DFT results

formula, system, theory, remark, "greatest depth of the Xe (below the host's highest atom, negative above it) [Å]", closest approach of the projectile to any C atom [Å], closest approach of the projectile to any H atom [Å], closest approach of the projectile to any O atom [Å], closest approach of the projectile to any Si atom [Å]
amorphous SiO2 with Si-CH3 at a density of 4.1 nm⁻², "one impact of a neutral 25 eV Xe atom, incident along the normal, aimed at a point 0.1 Å from the highest Si atom, on a line that passes 1.28 Å from H 1.7 Å above the top and 1.40 Å from C 0.8 Å above the top, slab at 0 K", r2SCAN molecular dynamics, "one trajectory, not a mean; a learned potential made the glass", -0.50, 2.57, 2.22, 2.12, 2.02